Calculations on BaCuMnSe₃ (Cmcm) with MACE-MPA-0 (machine-learned potential) yield a Voigt–Reuss–Hill shear modulus of 17.46 GPa, an isotropic Young's modulus in the Voigt–Reuss–Hill (VRH) scheme of 46.46 GPa, a Voigt-Reuss-Hill Poisson ratio ν_VRH of 0.330, a vL (polycrystal) of 3.456 km/s, a transverse sound velocity vt of the polycrystalline aggregate of 1.740 km/s and a Debye temperature from elastic constants of 202.4 K.
Calculations on K₃Ag₂AuAs₂ (C2/m) with hybrid DFT (HSE06) yield a Voigt–Reuss–Hill shear modulus of 10.28 GPa, an isotropic Young's modulus in the Voigt–Reuss–Hill (VRH) scheme of 26.98 GPa, a formation energy referenced to the R3̄m phases of K₃Au₃As₂ and K₃Ag₃As₂ of -6.740 meV atom⁻¹, a Voigt-Reuss-Hill Poisson ratio ν_VRH of 0.313, a vL (polycrystal) of 2.754 km/s and a transverse sound velocity vt of the polycrystalline aggregate of 1.438 km/s.
Calculations on TiPdNiSn (F-43m) with PET-OMat-S (machine-learned potential) yield a Voigt–Reuss–Hill shear modulus of 21.85 GPa, an isotropic Young's modulus in the Voigt–Reuss–Hill (VRH) scheme of 62.47 GPa, an elastic stiffness constant C11 of 152.3 GPa, an elastic stiffness constant C12 of 144.3 GPa, an elastic stiffness constant C44 of 55.06 GPa and a Voigt-Reuss-Hill Poisson ratio ν_VRH of 0.429.
Calculations on Pd₄Cu₃Ga₂ (P3̄m1) with PET-OMat-S (machine-learned potential) yield a Voigt–Reuss–Hill shear modulus of 39.34 GPa, an isotropic Young's modulus in the Voigt–Reuss–Hill (VRH) scheme of 108.4 GPa, an elastic stiffness constant C11 of 236.1 GPa, an elastic stiffness constant C12 of 122.0 GPa, an elastic stiffness constant C13 of 96.87 GPa and an elastic stiffness constant C33 of 232.2 GPa.